Calculated properties

crystal	system	theory	remark	segregation energy from a substitutional site in bulk Mo (negative if bound) [eV]
Be at the Σ9 (114)[1-10] symmetric tilt grain boundary in bcc Mo	substituting on the most compressed Mo site, one solute atom per 0.84 nm²	r²SCAN	this method missed its lab check	-1.23